sapphire (aluminum oxide), Zr–Hf defect pair (Zr$_{\mathrm{Al}}$–Hf$_{\mathrm{Al}}$), charge -1, spin 1/2, about C1 symmetry, nucleus: Hf with 6 O at 2.06 to 2.21 Å, part of the defect, 2.56 Å from the atom with the most spin
functional: HSE06
spin density integrated over the atom's Voronoi cell: 0.271 electrons
PAW-sphere s spin population of the atom: 0.002 electrons
integrated p spin density inside the atomic PAW sphere: 0.004 electrons
d-orbital spin population in the atom's PAW sphere: 0.234 electrons

SiH$_3$/iPr-amd-covered CoSi$_2$(111) (Si-terminated, 1.3 iPr-amd/nm²), 1.49 nm² cell, iPr-amd: N,N'-diisopropylacetamidinate
functional: rev-vdW-DF2
net atoms-in-molecules (AIM) charge of the adsorbate: -0.20 e
change in surface work function after adsorption: -0.01 eV
highest harmonic wavenumber of the adsorbate: 2083 1/cm

bare Cu$_2$O(111) surface, C atom (bonded to H and 2 C; one of 3 alike) of intact adsorbed pyridine, surface concentration Γ = 0.81 nm⁻²
functional: PBEsol ΔSCF on r2SCAN+rVV10 geometries
remark: its lab check passed, but had no case like this; another termination may be more stable; the surface is metastable, as it has a lower form; includes a rearrangement of the slab; less sure, as electrons probably drifted into a level that the hole pulls down
C 1s binding energy (referenced to the vacuum level of the adsorbate-free surface, calibrated to one measured line): 290.81 eV

wurtzite aluminum nitride, Cr dopant on an Al site, charge 0, spin 3/2, about Cs symmetry, nucleus: Al with 4 N at 1.88 to 1.90 Å, 3.13 Å from the atom with the most spin, mean of 2 alike
functional: DD-PBE0 on HSE06 geometries
e²qQ/h of ²⁷Al: 1.48 MHz
spin density integrated over the atom's Voronoi cell: 0.011 electrons

parallel bilayer of CdI2-type ZnCl2 on GaS in AbbA BcA stacking, anion positions in capital letters, lowest plane first, strained to remove the lattice mismatch
functional: LDA
remark: not checked against measurements
vertical distance between the nearest atomic planes of adjacent layers: 3.025 Å
potential step (top vacuum minus bottom vacuum): 90.2 mV
interlayer shear mode of rigid layers: 16.5 1/cm
layer-breathing phonon frequency with the layers treated as rigid: 33.0 1/cm

Ge-Si bond oxidation in an aqueous medium with HO$_2$⁻ as the oxidant (SiGe represented by a GeH$_2$F-SiH$_3$ cluster), stepwise oxidation mechanism, 3 additional explicit waters, etchant concentration 1 mol/L
functional: DLPNO-CCSD(T)/CBS//B3LYP-D4 plus ωB97M-V/SMD solvation
remark: this method missed its lab check; no saddle was found, so a constrained structure stands in for it; in ωB97M-V/SMD it lies below a neighboring minimum, so is no barrier from that side
Gibbs energy of activation Δ‡G for TS1 measured from the isolated reactants (formation of the Ge-O bond, 25 °C): 13.6 kJ mol⁻¹

Zn replacing Al near the interface of an amorphous Al$_2$O$_3$ layer on amorphous In$_3$GaZn$_2$O$_8$, 1.2 Å deep in the a-Al$_2$O$_3$ layer measured from interface 2, bonded to 4 O
functional: HSE06
remark: one site in one model; a metastable level; involves a charge at which the stack's own anions bond to each other; this method missed its lab check
(+1/0) charge transition level above the VBM of amorphous In$_3$GaZn$_2$O$_8$: 0.88 eV
E$_C$ − E$_t$ (+1/0, a-In$_3$GaZn$_2$O$_8$): 1.38 eV
(+1/0) charge transition level above the VBM of amorphous Al$_2$O$_3$: 1.33 eV
E$_C$ − E$_t$ (+1/0, a-Al$_2$O$_3$): 4.10 eV

clean Cu(111) + 6.1 Br/nm², recoil ejection of CuBr from the surface, kick along the outward normal to the group CuBr as a whole with ligands that it shared with its neighbours, which has 9 Cu-Cu and 2 Br-Cu bonds to the surface and whose Cu lies 2.03 Å below the highest atom, 0.66 nm² cell at 0 K
functional: r2SCAN
mean copper-copper bond length to the surface before the kick: 2.51 Å
⟨d(Br-Cu)⟩ to the surface before the kick: 2.50 Å
Cu-Br bond distance internal to the group, pre-kick: 2.50 Å
initial net Bader charge of the group: -0.29 e
initial Bader charge of the Cu recoil atom: 0.12 e
average Bader charge on the bonded Cu neighbours prior to recoil: 0.09 e

α-cristobalite SiO$_2$(101) with 4.9 Q³ silanols/nm², surface O atom (bonded to H and Si, and to Fe of the adsorbate; level with the adsorbate-free surface's top heavy atom) beside the adsorbed product of the step O-H* + Fe(iPr-amd)2 → O-Fe(iPr-amd)* + HiPr-amd (iPr-amd = N,N'-diisopropylacetamidinato), surface concentration Γ = 0.61 nm⁻²
functional: PBEsol ΔSCF on r2SCAN+rVV10 geometries
remark: its lab check passed, but had no case like this; the product may have lower forms; less sure, as electrons probably drifted into a level that the hole pulls down
O 1s binding energy (referenced to the vacuum level of the adsorbate-free surface, calibrated to one measured line): 538.93 eV
ΔE$_B$(O 1s) relative to the substrate line: 0.99 eV

am-InGaZnO$_4$, O atom (bonded to 2 In and 1 Ga; 2.58 Å from the defect) at interstitial H (charge +1; as a hydroxyl; nearest metals In at 2.5 Å, Zn at 2.5 Å, Zn at 2.5 Å, Ga at 2.8 Å and Zn at 3.1 Å)
functional: r2SCAN
remark: such values missed their lab check; a learned potential made the glass
¹⁷O QCC (C_Q): 3.50 MHz
η (EFG): 0.72

the aqueous oxidation of the Ge-Sn bond of GeH2(OH)-SnH3 (a cluster model of GeSn) by peracetic acid, 3 further explicit waters, etchant at 1 mol/L, one-step oxidation
functional: PBE0-D3(BJ)/SMD//B3LYP-D4
remark: this method missed its lab check; another saddle is lower in this method
log10 of the Eyring rate constant per bond (s⁻¹) at 25 °C and 1 M etchant: -6.1

the reaction N(CH3)2* → CH3NCH2* + H* on Al/Cu-terminated θ-CuAl2(101)
functional: harmonic transition-state theory on rev-vdW-DF2
remark: this method missed its lab check on barriers
log10 of the forward rate constant in s⁻¹ at 200 °C: -1.5
log10 of the forward rate constant in s⁻¹ at 300 °C: 1.1
log10 of the forward rate constant in s⁻¹ at 400 °C: 3.0
log10(k$_{rev}$/s⁻¹) at 300 °C, per site at unit coverages: 4.7

inward diffusion of O at the Ru(10-11) surface, the most weakly bound atom of an adsorbed layer of 10.6 O atoms/nm² (7 per cell), with the others left on the surface, from its most stable site on the surface to that up to 2.15 Å deep
functional: RPBE + harmonic transition-state theory on rescaled rev-vdW-DF2 geometries and vibrations
remark: not checked against measurements
log₁₀ k (T = 200 °C, k in s⁻¹): -14.4
log₁₀ k (T = 300 °C, k in s⁻¹): -9.7
log₁₀ k (T = 400 °C, k in s⁻¹): -6.4

amorphous InGaZnO_x (In/Ga/Zn molar ratio 2/1/3), Ga atom (neighbours O at 1.85, 1.93, 1.94 and 2.05 Å; H at 1.65 Å; nearest metal Zn at 2.70 Å; 1.65 Å from the defect) at interstitial H (charge -1; as H on metal; nearest metals Ga at 1.6 Å, In at 1.9 Å, Zn at 2.7 Å, Zn at 3.0 Å and Ga at 3.2 Å)
functional: r2SCAN ΔSCF
remark: not checked against measurements; a learned potential made the glass; usually not the lowest form at this charge; without the cell's charged background, about 0.2 eV higher per unit of positive charge
Ga 2p BE shift vs. mean Ga BE of the defect-free film: -0.29 eV

slab of Ge(111) whose top-layer atoms are each capped with one H, etch step (*Ge)GeF3 + H2O(g) → *GeH + GeF3(OH)(g) (H2O breaking the last Ge-Ge back bond; once the site has reacted with 2 HF), A$_{cell}$ = 1.25 nm²
functional: HSE06-D3(BJ)//r2SCAN+rVV10
remark: r2SCAN+rVV10 missed its lab check on barriers; its electronic state is in doubt
activation energy from the adsorbed state: 2.27 eV
transition state energy E$_{TS}$ referenced to the free reactants: 1.98 eV

o-hafnia [Pca2$_1$, #29], W dopant on a Hf site, charge -1, spin 3/2, about C1 symmetry, nucleus: W with 6 O at 2.07 to 2.23 Å, part of the defect and with the most spin
functional: PBEsol on HSE06 geometries
remark: transition-metal guests' couplings missed their lab check; much of the isotropic part may be the PAW potential's error; the PAW potential made test molecules' isotropic parts too large; the electron may be partly the host's own; the orbital term is left out, and may be large; the isotropic part lacks core polarization
isotropic hyperfine parameter a for ¹⁸³W: -82.0 MHz

CaNiIn$_4$ [Cmcm, #63]
functional: TASK
remark: not checked against measurements
Sharvin conductance per unit area through the (111) plane: 0.513 ×10¹⁵ S/m²
orientation-averaged ballistic conductance per unit area: 0.461 ×10¹⁵ S/m²

clean InP (110), reaction Sb2(g) → Sb2* (adsorption of a growth species), in-plane supercell area 1.47 nm²
functional: rev-vdW-DF2//r2SCAN+rVV10
remark: not checked against measurements
adsorption energy (negative values indicate binding): -1.68 eV

HfZrO4 [Pc], Si on Hf's site next to W on Hf's site, polar orthorhombic phase, Hf and Zr in alternate (001) planes, charge -1, spin 3/2, about C1 symmetry, nucleus: O with 2 Zr at 2.00 to 2.14 Å and 1 W at 2.06 Å, 2.06 Å from the atom with the most spin
functional: r2SCAN on HSE06 geometries
remark: in a test radical the isotropic part was over 25% off the all-electron value
isotropic hyperfine parameter a for ¹⁷O: -6.82 MHz
A$_{dip}$(¹⁷O) (A∥ = A$_{iso}$ + 2A_dip): 1.74 MHz

GaAlSb$_2$ [P-4m2, #115], W interstitial defect, atomically ordered alloy
functional: HSE06
remark: a lower state may be missing; spin-orbit coupling matters here, and is left out; less sure for a partly filled d or f shell; this method missed its lab check
(+/0) level relative to the valence band maximum: 0.52 eV
donor ionization energy (+/0): 0.57 eV

OSG (SiCOH) with one methyl group per Si atom (modeled as Si$_{22}$C$_{22}$O$_{33}$H$_{66}$), reaction Si-CH3 + HBr → Si-Br + CH4 of one molecule with one Si-CH3 bond, bond length 1.84 Å at one typical site, attacked Si: O 1.62, 1.63, 1.63 Å, C 1.84 Å, leaving C neighbours 3 H and 1 Si, angles with the bond 111°, 111°, 111°
functional: PBE0-D3(BJ) on r2SCAN+rVV10 geometries
remark: the glass is a bond-switching model
computed Γ-point band gap of the cell before the molecule is introduced: 7.65 eV
computed HOMO–LUMO gap of the reactant-complex cell at Γ: 7.61 eV
computed zone-center band gap of the transition-state supercell: 5.80 eV
computed zone-center band gap of the reacted supercell: 7.65 eV

Se-doped GaP (F-43m, 7.7×10²⁰ cm⁻³, 3.12% of P sites substituted), periodic neutral impurities, r2SCAN lattice of the undoped host, spin-orbit coupling neglected
functional: HSE06 on r2SCAN geometries
remark: this method missed its lab check; the sampled k-points may miss some valleys
conductivity effective mass of the undoped host with an equal electron concentration in jellium: 0.418 m_e
bare free-carrier plasmon energy of the impurity-free host with the same number of added electrons in jellium: 1.60 eV

hydroxylated wurtzite ZnO(0001), with 5.6 bridging OH per nm², O atom (in C2H6InO; bonded to H and In, and to Zn of the surface) of the adsorbed product of the step O-InEt2* + H2O → O-InEt(OH)* + C2H6 (earlier: InEt3 binds at O-H and loses Et as C2H6), coverage 0.92 per nm²
functional: HSE06 ΔSCF on r2SCAN+rVV10 geometries
remark: not checked against measurements; the slab has an unscreened polarization field; the product may have lower forms
oxygen 1s core-electron binding energy shift (ΔCEBE) from O bonded to 2 H in gaseous H$_2$O: -5.29 eV

amorphous In-Zn-O with In:Zn = 1:1, O atom (bonded to 3 In and 1 Zn at 2.07 to 2.20 Å), no defects, quench #5
functional: r2SCAN with semicore states
remark: such values missed their lab check; a learned potential made the glass
¹⁷O QCC (C_Q): -2.33 MHz